First-principles data

formula  symmetry  method  result
Ca$_{2}$Pb$_{2}$CuFeO$_{6}$  Pnc2, #30  r2SCAN+U  density 6.74 g/cm³; energy above competing phases 56 meV/atom
HfMnAl  Imma, #74  r2SCAN  density 8.64 g/cm³; energy above competing phases 1 meV/atom; cohesive energy 4.78 eV/atom; states at Fermi level 0.72 per eV per atom